Compound	Case	Method	Remark	Result
Si(100)-(2×1):H with one H per dimer atom	etch step (*Si)2(*SiH)SiBr + HF(g) → (*Si)2SiBrF + *SiH2 (HF breaking the Si-Si dimer bond), cell area 1.18 nm²	rev-vdW-DF2//r2SCAN+rVV10	not checked against measurements	reactant adsorption energy (negative if bound) -0.32 eV; ΔE_rxn from isolated reactants to product -1.07 eV
clean Si(001)-2×1, with its top layer of Sb	neutral In atom on Si's site, 2.36 nm² cell	r2SCAN+rVV10	this method missed its lab check; includes a rearrangement of the surface	ΔE(9→3) under a dimer row, negative when favorable 0.08 eV
fcc Ir(111)/TiN(111)/fcc Ir(111) junction with 7 atomic layers of Ti-terminated rock-salt TiN	written from the bottom layer up, lattice-matched with 16:13:16 surface cells, strains up to 0.5%, close-packed rows misoriented by 14° at the lower interface and 14° at the upper, upper lead a twin of the lower	r2SCAN	an idealized interface	d_int (lower Ir to TiN) 2.21 angstrom; shortest Ir-N contact at the bottom TiN-on-Ir interface 3.36 angstrom; shortest Ir-Ti contact at the bottom TiN-on-Ir interface 2.41 angstrom
CO2 adsorbed on OH-terminated amorphous Al2O3 (7.2 OH nm⁻²)	coverage 0.90 per nm², reacted: CHO3 (with OH from the surface, on Al)	HSE06-D3//r2SCAN+rVV10	not checked against measurements; one small patch, and a learned potential made the glass; the surface is metastable, as it has a lower form; other products may be lower	ΔE_ads, reactive, from the gas phase (exothermic < 0) -0.79 eV
a-Si3N4 with 4.3 NH2/nm² and 4.3 NH/nm²	reaction N-H* + HfCp(NMe2)3 → N-Hf(C5H5)(NMe2)2* + HNMe2 (HfCp(NMe2)3 = (cyclopentadienyl)tris(dimethylamido)hafnium) at a full inhibitor layer of trichloro(propyl)silane (bound by Si(nPr)Cl3 + H* → SiC3H7Cl2* + HCl; 2.6 per nm²), less one molecule per cell,, surface cell area 1.16 nm²	r2SCAN+rVV10	one patch of a glass that a learned potential made; the slab has a lower form	Bader atomic charge of the H atom taking part in the reaction, at the transition state 0.46 e; Bader atomic charge of the Hf atom taking part in the reaction, at the transition state 2.37 e
one Rh atom on free-standing graphene with a divacancy	at the transition state for passing through	r2SCAN+rVV10	-	distance from the sheet's mid-plane 0.00 angstrom; Rh Bader charge 0.58 e; nearest-neighbor Rh–C distance 1.86 angstrom; sheet distortion energy (E_dist) 2.45 eV
amorphous InGaZnO4 quenched at 270 K/ps	Zn atom (neighbours O at 1.83, 1.88 and 1.97 Å; nearest metal Zn at 2.80 Å; 2.24 Å from the defect) at interstitial H (charge +1; as a hydroxyl; nearest metals Zn at 2.2 Å, Ga at 2.4 Å, Zn at 2.6 Å, Zn at 2.7 Å and In at 2.7 Å)	LAK on r2SCAN geometries	such values missed their lab check; a learned potential made the glass	⁶⁷Zn quadrupole coupling constant (C_Q) 50.0 MHz; electric-field-gradient (EFG) asymmetry η 0.59
aqueous YF2(H2O)-OY(OH)2(H2O) + HF reaction (Y–O cleavage, Y2O3 cluster model)	3 extra explicit H2O, [etchant] = 1 M, incoming ligand coordinates to the metal first	PBE0-D3(BJ)/SMD//B3LYP-D4	this method missed its lab check; the change with temperature is unreliable; the metal has fewer neighbors than in many solids, so may react far more easily than its film; the metal may hold too few waters; ωB97M-V's barriers on metals are below measured ones; forms with a further bridge, which can be much lower, were left out	lg(k/s⁻¹) per bond from Eyring theory at 80 °C and c(etchant) = 1 mol/L 7.2
bare W(110)	Si atom (in SiH; bonded to H, and to 3 W of the surface; one of 2 alike) of reacted Si2H6 (split into 2 × SiH3 (on W)), coverage 0.88 per nm²	r2SCAN+rVV10	other products may be lower	silicon–hydrogen bond length 1.48 angstrom; d_min(Si_ads–W_surf) 2.51 angstrom; largest Si(adsorbate)–W(surface) bond distance 2.54 angstrom; height above the topmost non-hydrogen atom of the adsorbate-free surface 1.9 angstrom
MoO2I2 adsorbed on Si-terminated tetragonal MoSi2(112)	-	rev-vdW-DF2	this method missed its lab check on binding energies; the surface itself rearranges; some starts fell apart, so it may be short-lived	ΔG_ads (harmonic approximation, 200 °C, 10 Pa) -1.81 eV; ΔG_ads (harmonic approximation, 300 °C, 10 Pa) -1.51 eV; ΔG_ads (harmonic approximation, 400 °C, 10 Pa) -1.22 eV
reaction SnF3(g) + e⁻ → SnF2⁺(g) + F(g) + 2e⁻	-	ωB97M-V//ωB97X-D3(BJ)	not checked against measurements	thermochemical threshold Eth(0 K) 13.62 eV
the transition state of the gas-phase oxidative addition RhCp + SiH2Cl2 → Rh(SiH2Cl)CpCl	singlet path, step 2 of 2	ωB97X-D3(BJ)	-	scissile Si–Cl bond distance 2.35 angstrom; Si-Cl MBO (bond broken on reaction) 0.60; Rh–Si distance (bond formed in the reaction) 2.25 angstrom; Mayer bond order (MBO) of the Rh–Si bond created during the reaction 0.79; Rh–Cl distance (bond formed in the reaction) 2.39 angstrom; Mayer bond order (MBO) of the Rh–Cl bond created during the reaction 0.53